HSE06+D3(BJ) gives a neutral hafnium antisite on the zirconium site (site 2 of 4) in Zr4HfSe7Te3 [P3m1, #156] (45-atom supercell) a density of states within about 0.4 eV of the Fermi level of 0.137 states/eV per atom.

LDA predicts that a neutral magnesium vacancy (9-fold site) in Ga2Mg4N [I4_1/amd, #141] (28-atom simulation cell, with respect to the elemental phases) (remark: doubtful: it includes the strain energy of another functional's geometry) has a formation energy of 1.29 eV.

HSE06 predicts that a neutral zirconium vacancy (site 2 of 3) in WTa2Zr3C6 [P1, #1] (36-atom supercell) has a density of states within about 0.4 eV of the Fermi level of 0.201 states/eV per atom.

LDA gives the (110) surface of Ba8CuGa2 [C2/m] (10.8 Å film) (remark: doubtful: it includes the strain energy of another functional's geometry) a surface energy of 0.79 J/m2.